Calculated properties

- gas-phase reaction MoOCl4 + Si(OH)(CH3)(OSiH3)2 → Mo(OSi(CH3)(OSiH3)2)(OH)Cl4, second reactant: a molecular model of a silanol beside a methyl; surface modeled: a low-k organosilicate: ωB97M-V//ωB97X-D3(BJ) (remark: not checked against measurements) ΔH_rxn at 298 K 30.3 kJ/mol, free enthalpy of reaction Δ_rG at 100 °C and 1 bar 105.8 kJ/mol, free enthalpy of reaction Δ_rG at 200 °C and 1 bar 126.3 kJ/mol, free enthalpy of reaction Δ_rG at 300 °C and 1 bar 146.6 kJ/mol, free enthalpy of reaction Δ_rG at 400 °C and 1 bar 166.8 kJ/mol
- gas-phase ligand exchange between YCl3 and BH3 to form YHCl2 and BH2Cl: ωB97M-V//ωB97X-D3(BJ) (remark: not checked against measurements) ΔH_rxn at 298 K 129.2 kJ/mol, free enthalpy of reaction Δ_rG at 100 °C and 1 bar 118.8 kJ/mol, free enthalpy of reaction Δ_rG at 200 °C and 1 bar 115.5 kJ/mol, free enthalpy of reaction Δ_rG at 300 °C and 1 bar 112.1 kJ/mol, free enthalpy of reaction Δ_rG at 400 °C and 1 bar 108.7 kJ/mol
- gas-phase reaction TiCp2Cl2 + HF → TiCpFCl2 + CpH: r2SCAN-D4//PBE0-D3(BJ) (remark: not checked against measurements) enthalpy of reaction at 298 K -62.4 kJ/mol
- gas-phase reaction Y(iPr)3 → YH(iPr)2 + propene: ωB97M-V//PBE0-D3(BJ) (remark: not checked against measurements) enthalpy of reaction at 298 K 93.5 kJ/mol, reaction Gibbs free energy at 298 K and 1 bar 42 kJ/mol, reaction Gibbs free energy at 500 K and 1 bar 5 kJ/mol, reaction Gibbs free energy at 700 K and 1 bar -32 kJ/mol
- gas-phase reaction Hf(CH3O)3Cp + cyclo[CH2SiH2CH2SiH2] → Hf(CH2SiH2CH2SiH2OCH3)(CH3O)2Cp, second reactant: a molecular model of a carbosilane ring of two Si; surface modeled: a low-k organosilicate: PW6B95-D3(BJ)//ωB97X-D3(BJ) (remark: not checked against measurements; the new group bends back onto the metal, which a surface may not allow; the bond is only partly broken in the product) ΔH_rxn at 298 K -63.5 kJ/mol
- the gas-phase silylation TiBr4 + SiHCl3 → Ti(SiCl3)Br3 + HBr: ωB97M-V//ωB97X-D3(BJ) (remark: not checked against measurements) ΔH_rxn at 298 K 143.2 kJ/mol, free enthalpy of reaction Δ_rG at 100 °C and 1 bar 148.4 kJ/mol, free enthalpy of reaction Δ_rG at 200 °C and 1 bar 150.9 kJ/mol, free enthalpy of reaction Δ_rG at 300 °C and 1 bar 153.5 kJ/mol, free enthalpy of reaction Δ_rG at 400 °C and 1 bar 156.1 kJ/mol
- gas-phase reaction Ni(EtCp)2 → Ni(EtCp)(CH3) + cyclo[C(CH2)CHCHCHCH]: ωB97M-V//PBE0-D3(BJ) (remark: not checked against measurements) enthalpy of reaction at 298 K 256.0 kJ/mol
- gas-phase reaction Si(NEt2)4 + HF → SiF(NEt2)3 + HNEt2: ωB97M-V//PBE0-D3(BJ) (remark: not checked against measurements) enthalpy of reaction at 298 K -98.1 kJ/mol, reaction Gibbs free energy at 298 K and 1 bar -121 kJ/mol, reaction Gibbs free energy at 500 K and 1 bar -134 kJ/mol, reaction Gibbs free energy at 700 K and 1 bar -145 kJ/mol